Crystal  Symmetry  System  Theory  Remark  Result
Al₃Ni₂  P3̄m1  freestanding 1.06-nm-diameter nanowire oriented along the [0001] direction, 32-atom Al₁₉Ni₁₃ repeat unit, axial transport at 300 K  RPBE on rescaled r²SCAN geometries  not checked against measurements  ballistic conductance Gb 8.65 G₀; specific ballistic conductance Gb/A 0.730 ×10¹⁵ S/m²; Sharvin conductance per unit area relative to the bulk value 1.63; fraction of bulk conductivity at the same constant scattering time 1.12
an extra Y atom in amorphous TaC  -  relaxed from the largest voids, mean over sites  r2SCAN meta-GGA  not checked against measurements; a learned potential made the glass; an estimate, as the glass settled further at some sites; the glass settled further at some sites  heat of solution relative to bulk Y -1.08 eV
low-density non-crystalline InGaZnO₄ (mass density 5.24 g/cm³)  -  O atom (bonded to 3 In; 3.95 Å from the defect) at an O vacancy with one H 3.9 Å away (charge -1; as H on metal; the missing O was bonded to 2 In and 1 Ga; the metals nearest to the vacant site are In at 1.6 Å, In at 2.0 Å, In at 2.9 Å, In at 3.5 Å and Ga at 3.5 Å)  LAK on r²SCAN geometries  such values missed their lab check; a learned potential made the glass; metals trap two of the electrons, and in HSE06 such forms are almost never as stable as charge +1  oxygen-17 quadrupolar coupling C_Q 3.27 MHz
interstitial Co in amorphous MgSiO₃  -  charge state -1, EF at midgap, averaged over the lowest-energy site of each cell  r2SCAN meta-GGA  not checked against measurements; a learned potential made the glass; the glass settled further in some cells  heat of solution relative to bulk Co 3.85 eV; solution energy (atomic Co reference) -0.77 eV
single Pb atom inserted into an amorphous SiN:H network with 20 at.% H  -  charge state +2, EF at midgap, averaged over the lowest-energy site of each cell  r2SCAN meta-GGA  not checked against measurements; the glass is a bond-switching model; the guest binds to a flaw of the glass in some cells  heat of solution relative to bulk Pb 2.46 eV; solution energy (atomic Pb reference) -0.36 eV
S replacing Si at the N-terminated TiN(111)/C54 TiSi₂(001) coincidence interface  -  1 solute atom/1.38 nm², supercell matching 7:19 surface cells, rotation θ = 4.2°, ε(TiN) = -3.1%, -3.6%, with a < b < c  r2SCAN meta-GGA  this method missed its lab check; an idealized interface, with no sites tried inside the TiN; may depend strongly on the coverage; the host has moments that may be an artifact; the conductor would break within itself first; the fracture surfaces are metastable  effect of solute on work of separation, per solute atom, Rice-Wang (positive = cohesion-enhancing, negative = embrittling), TiSi₂-side fracture surface carrying the solute -2.16 eV; W_sep(segregated) − W_sep(clean) per unit area, solute on the TiSi₂ fracture surface -0.25 J m⁻²
amorphous Ga-Zn oxide (Ga:Zn = 2:1)  -  O atom (bonded to 1 Ga and 2 Zn; 3.22 Å from the defect) at an O vacancy (charge +2; the missing O was bonded to 2 Ga and 1 Zn; nearest metals Zn at 2.2 Å, Ga at 2.7 Å, Ga at 3.3 Å, Ga at 3.5 Å and Zn at 3.5 Å)  LAK on r²SCAN geometries  such values missed their lab check; a learned potential made the glass  oxygen-17 quadrupolar coupling C_Q 5.36 MHz
Ru  P63/mmc  solute Mn on the (0001) surface, unreconstructed, with the B step (close-packed, with a triangular microfacet), on the vicinal (01-19) surface with terraces 10.5 Å wide on average, between A and B steps in turn, one Mn per 8.1 Å of step, with Mn in place of a top-layer Ru atom in the terrace's middle  RPBE on rescaled PBEsol geometries  -  atomic magnetic moment of manganese 3.4 μB
a Ge vacancy near the interface of Al2O3 on Ge(001)  -  3.3 Å into the Ge from interface 1, the upper (001) face of Ge against Al2O3, at a site bonded to 4 Ge  HSE06 hybrid DFT  one site in one model; includes a wider rearrangement of the stack; the defect moves or rebonds away from this site; its rebonding leaves an atom further out short of a bond; not converged with the cell's size; a charge may be bound only by the small cell; this method missed its lab check; includes rebonding  charge transition level above the Ge VBM for 0 → -1, at the fixed geometry of the initial charge state 0.59 eV; E_rel (q: 0 → -1, after the vertical transition) 0.21 eV; mass-weighted structural difference between the equilibrium geometries in charge states 0 and -1 13.9 amu^½ Å
HfO2  Pca21  F on O's site next to La on Hf's site, charge +1, spin 1/2, on the O site with 3 Hf at a mean 2.10 Å, about C1 symmetry, nucleus: Hf with 7 O at 2.01 to 2.33 Å, 2.09 Å from the atom with the most spin  r²SCAN on HSE06 geometries  a lower, rearranged state exists; the electron may be partly the host's own  Voronoi spin population of the atom -0.010 electrons
2H-MoTe₂ (P63/mmc) substitutionally doped with zirconium to 5.4×10²⁰ cm⁻³ (4.17% of the molybdenum sites)  -  bulk van der Waals crystal, ordered neutral dopants, lattice fixed at undoped-host r2SCAN+rVV10 values, mm2 (C2v) site, without spin-orbit coupling  LAK on r²SCAN+rVV10 geometries  not checked against measurements  calculated host bandgap before doping 0.942 eV
a single Ni adatom on Al(111) under 1.5% of biaxial compression  -  -  r²SCAN+rVV10  not checked against measurements  surface migration energy by the hopping mechanism, easiest direction 0.049 eV; adatom–substrate atom exchange barrier 0.563 eV
HZO  Pc  W-vacancy pair (W_Hf–Vac_O), polar orthorhombic phase, Hf and Zr in alternate (001) planes, charge -1, spin 1/2, on the O site with 1 Hf and 2 Zr at a mean 2.11 Å, about C1 symmetry, nucleus: Zr with 6 O at 2.02 to 2.27 Å, 3.1 Å from the atom with the most spin  DD-PBE0 on HSE06 geometries  this charge is never the stable one; the ground state is unsure  Voronoi spin population of the atom 0.001 electrons
bare La₂O₃(0001) in its hexagonal polymorph  -  ordered monolayer of the phosphonic acid C8H19O3P (R-PO(OH)2 → RPO3H* + H*, R = octyl, H* on a surface anion), 2.99 molecules per square nanometre, with 2 in the computational cell  rev-vdW-DF2  this kind of calculation missed its lab check; such tilts were far too large; protons moved, so the layer isn't quite the equation's product; includes a rearrangement of the surface  average angle between the molecular tails and the surface normal 58 deg
amorphous In-Ga-Zn oxide (In:Ga:Zn = 2:3:1)  -  In atom (bonded to 6 O; 3.71 Å from the defect) at an O vacancy (charge 0; the missing O was bonded to 1 In and 2 Ga; nearest metals In at 1.6 Å, Ga at 1.8 Å, Ga at 2.1 Å, In at 2.9 Å and In at 3.6 Å)  LAK on r²SCAN geometries  such values missed their lab check, which had only other elements; a learned potential made the glass  QCC C_Q for In-115 -179 MHz
wurtzite gallium(III) nitride  -  Ge-Mn pair (Ge_Ga–Mn_Ga), lowest-energy configuration for each charge state  DD-r²SCAN  not checked against measurements  P_min (q = +1, EF at VBM), lowest principal value of the elastic dipole tensor Pij (P > 0 for expansion) -5.5 eV; second-largest principal value of the elastic dipole tensor Pij at q = +1 with the Fermi level at the valence band edge (positive sign for expansion) 3.6 eV; largest principal value of the elastic dipole tensor in charge state +1 with the Fermi level at the VBM (positive for lattice expansion) 4.9 eV
the aqueous cleavage of the Si-O bond of Si(OSiH3)2(OH)-OH (a cluster model of SiO2) by HO2⁻ (keeping its O-O bond)  -  3 further explicit waters, etchant at 1 mol/L, associative path  ωB97M-V/C-PCM//B3LYP-D4  this method missed its lab check; the change with temperature is unreliable  log10 of the Eyring rate constant per bond (s⁻¹) at 80 °C and 1 M etchant 2.7
near-interfacial O_i defect in an a-ZrO₂/a-Al₂O₃ stack  -  1.2 Å into amorphous Al₂O₃ from interface 2, bonded to 1 Al + 1 O + 1 Zr at charge 0 and to 2 Al + 1 Zr at charge -2  r2SCAN meta-GGA  one site in one model; shallow levels aren't counted; the defect moves or rebonds away from this site; its depth differs with its charge  stable charge state at the a-ZrO₂ VBM 0.00 e; most stable charge state when EF lies at the CBM of a-ZrO₂ -2 e
Mo(110) (clean)  -  band of the symmetric Mo-C stretch of CH bonded to two C and Mo (mixed with the symmetric Mo-C stretch of CH bonded to two C and two Mo; one mode per cell) at the reacting site after the step C5H5* → C5H4* + H* (earlier: Cp is adsorbed alone), simulation cell of 1.1 nm²  r²SCAN+rVV10  such values missed their lab check in r2SCAN+rVV10; the product may have lower forms  ω_harm 354 cm⁻¹; harmonic wavenumber ν̃ of the deuterated analogue (D instead of H) 341 cm⁻¹
bare β-Si₃N₄ (101̄0) surface  -  surface N atom (bonded to 3 Si; 2.0 Å below the adsorbate-free surface's top heavy atom; one of 2 alike) beside intact adsorbed BCl3, 0.76 nm⁻² coverage  r²SCAN on r²SCAN+rVV10 geometries  at best metastable, as a reacted form is lower; a bond of the surface opens  atoms-in-molecules (AIM) charge on N in the ground state -2.31 e; Bader charge on N in the core-hole state, including the charge of the hole -1.75 e; CLS_max − CLS_min for N 1s over like atoms (initial state) 0.06 eV
anatase TiO2  I41/amd  vanadium (V, which isn't a vacancy) on Ti's site, charge 0, spin 1/2, about Cs symmetry, nucleus: O with 2 Ti at 1.88 to 1.90 Å and 1 V at 2.08 Å, 2.08 Å from the atom with the most spin  PBEsol on HSE06 geometries  -  isotropic part of the ¹⁷O hyperfine tensor 1.17 MHz; anisotropic part b of the ¹⁷O hyperfine interaction (A∥ = a_iso + 2b) -1.71 MHz; ¹⁷O CQ 1.00 MHz; Voronoi spin population of the atom 0.010 electrons
amorphous Ga-Zn mixed oxide with a molar Ga-to-Zn ratio of 1:5  -  O atom (neighbours Zn at 1.91 Å (which has 4 O), Zn at 1.93 Å (4 O), Zn at 1.95 Å (4 O)), quenched structure 7, no defects, broadening of 1 eV, energy axis shifted so the ZnO peak matches experiment  r²SCAN with a full core hole  such values missed their lab check; a learned potential made the glass  O K-edge absorption onset at a cross section of 0.25 Mb 531.49 eV; O K-edge absorption centroid position in the 528–548 eV window 538.30 eV; X-ray absorption peak energy Ep (O K edge, 1st of 5 peaks) 532.8 eV; O K-edge XAS peak position (peak 2 of 5) 534.5 eV; O K-edge XAS peak energy E_peak (3rd of 5) 536.7 eV; O K-edge XAS peak position (4th of 5 peaks) 539.2 eV
Ir(acac)3(ads) → Ir(CH₃C(O)CC(CH₃)O)(acac)2(ads) + H(ads) on O-precovered Ir(211) (5.5 O/nm²)  -  1.82 nm² cell, acac: acetylacetonate  harmonic transition-state theory on RPBE//rev-vdW-DF2  the layer rearranges into a higher form than its reference, and a lower one may exist; the search may have missed a lower arrangement of the layer; any barrier to entering the layer is left out; may be too fast, as any rise to the separated fragments isn't counted  base-10 logarithm of the reaction probability per incident gas molecule at 300 °C, if not blocked by the layer -29.9
amorphous Ga-Zn mixed oxide with a molar Ga-to-Zn ratio of 1:2  -  Ga atom (with a share of the trapped electrons; neighbours O at 1.84, 1.91 and 1.94 Å; nearest metal Ga at 2.47 Å; 2.56 Å from the defect) at interstitial H (charge -1; as a hydroxyl; nearest metals Zn at 2.4 Å, Zn at 2.5 Å, Ga at 2.6 Å, Zn at 2.7 Å and Ga at 3.2 Å)  LAK ΔSCF on r²SCAN geometries  not checked against measurements; a learned potential made the glass; the structure isn't a minimum in HSE06; metals trap two of the electrons, and in HSE06 such forms are almost never as stable as charge +1; includes a lasting rearrangement of the glass; without the cell's charged background, about 0.2 eV higher per unit of positive charge  core-electron binding energy shift ΔCEBE of Ga 2p from the Ga mean in the defect-free film -0.01 eV
near-interface P_Si in the HfO₂/Si(001) system  -  depth 0.4 Å in the Si, upper (001) face against HfO₂, interface 1  r2SCAN meta-GGA  one site in one model; shallow levels aren't counted; includes a wider rearrangement of the stack  most stable defect charge state with the Fermi energy at the top of the silicon valence band 1 e; q(EF = EC), Si -1 e
unmodified copper (100)  -  ordered monolayer of the thiol C6HF5S (R-SH → RS* + ½ H2, R = pentafluorophenyl), 2.63 molecules per square nanometre, with 1 in the computational cell  rev-vdW-DF2  not checked against measurements  WF of the uncoated surface 4.81 eV
reaction Ni(acac)2* + H* → Ni(acac)* + Hacac* on Al-terminated NiAl(100)  -  Hacac: acetylacetone (enol), acac: acetylacetonate  RPBE//rev-vdW-DF2  this method puts whole depositions too far uphill  energy change of the surface reaction, each species adsorbed on its own -0.29 eV
amorphous In-Zn mixed oxide with a molar In-to-Zn ratio of 1:3  -  Zn atom (bonded to 4 O; 3.29 Å from the defect) at an O vacancy holding one H (charge +1; as H on metal; the missing O was bonded to 1 In and 3 Zn; nearest metals Zn at 2.0 Å, Zn at 2.1 Å, In at 2.4 Å, Zn at 2.8 Å and Zn at 3.4 Å)  r2SCAN meta-GGA  such values missed their lab check; a learned potential made the glass  zinc-67 quadrupolar coupling C_Q 15.5 MHz; quadrupolar asymmetry 0.65
P21/c monoclinic phase of HfO₂ with Al dopants on 3.12% of cation sites and P co-dopants on 3.12%  -  0 GPa, Hf₃₀AlPO₆₄ quasirandom supercell, single configuration  r²SCAN+rVV10  not checked against measurements  average high-frequency dielectric constant ε∞ 4.48
tetragonal PbTiO3  P4mm  Ni on Ti's site, with the pure elements as reservoirs  r²SCAN with HSE06 band edges  not checked against measurements  formation energy for EF in the middle of the band gap 6.72 eV; thermodynamically stable charge state at EF = E_VBM + Eg/2 -2 e
TiSi2  Fddd  randomly placed Mo atoms on Ti sites, 6.2 per 100 lattice sites, or 19% of the Ti sites  DFT (PBEsol)  -  smallest nearest-neighbour separation between molybdenum atoms 3.17 Å; closest Mo···Ti contact 3.13 Å; closest Mo···Si contact 2.52 Å; smallest nearest-neighbour separation between titanium atoms 3.13 Å; closest Ti···Si contact 2.51 Å; smallest nearest-neighbour separation between silicon atoms 2.48 Å
α-phase Al₂O₃(0001), bare before modification, O replaced by 2 F, 0.7 per nm²  -  recoil ejection of AlF from the surface, outward normal recoil of the entire AlF group, E = 15.34 eV (2 Al-O + 1 Al-F bonds to the substrate, Al depth 1.63 Å from the topmost atom), 1.37 nm² lateral cell, 0 K, 1 trajectory  r²SCAN molecular dynamics  -  backward pull on the AlF unit 6.76 fs into the trajectory 7.01 eV/Å; backward pull on the AlF unit 13.87 fs into the trajectory 8.67 eV/Å; backward pull on the AlF unit 23.78 fs into the trajectory 7.97 eV/Å; backward pull on the AlF unit 35.99 fs into the trajectory 3.48 eV/Å; backward pull on the AlF unit 52.59 fs into the trajectory 1.83 eV/Å; backward pull on the AlF unit 74.12 fs into the trajectory 0.24 eV/Å